Computed values

orthorhombic KAuO2(011)/tetragonal La2O2Te(101) stack | r2SCAN+rVV10 with HSE06 band edges | hole barrier from the film into the substrate -2.22 eV | electron barrier from the substrate into the film -1.94 eV